First-principles data

bare monoclinic HfO2(-111), one impact of a neutral 25 eV H atom, incident along the normal, on a line that passes 0.80 Å from O 1.2 Å below the top and 1.59 Å from Hf 1.2 Å below the top, slab at 0 K by r²SCAN molecular dynamics (remark: not checked against measurements; the error in the total energy is over a tenth of the energy lost; the slab is thin for this impact; one trajectory, not a mean) => kinetic energy of the transmitted H 23.54 eV, share of its energy that the transmitted H keeps 94.2 %